Calculated properties

[r2SCAN] C15 Co₂Zr (Fd3̄m), neutral missing cobalt atom (v_Co), 24-atom cell: mean outward shift of the defect site's first shell of neighbours = 0.004 Å, largest shift of a host atom = 0.031 Å
[mBEEF] tetragonal AgAu₄Ni (P4/mmm), (101) surface plane, 11.1 Å film (remark: doubtful: it includes the strain energy of another functional's geometry): surface energy = 1.05 J/m²
[BLYP] tetragonal In₂LaPdRh (P4/nmm) (remark: doubtful: it includes the strain energy of another functional's geometry): formation energy = -0.58 eV per atom
[PBEsol+U] tetragonal NbO₁₀Ta₂V (P4̄m2) (remark: doubtful: it includes the strain energy of another functional's geometry): energy of mixing from TaVO5 and TaNbO5 in the P4/n structure = 10.21 meV/atom
[HSE06] tetragonal PtRuScSn (I4̄m2), (100) surface plane, 6.4 Å film: calculated band gap = 0.00 eV
[HSE06] orthorhombic ordered InP₀.₇₅Sb₀.₂₅ (Pmm2): calculated widest gap near the Fermi level = 0.554 eV, calculated gap between filled and empty levels = 0.554 eV
[LDA] tetragonal Hf₂InPt₂Sb (I4̄2d) (remark: doubtful): mean electron effective mass = 0.78 electron masses
[vdW-DF2] tetragonal ordered Ti₀.₅Hf₀.₅Pd₃ (P4/mmm): calculated band gap = 0.00 eV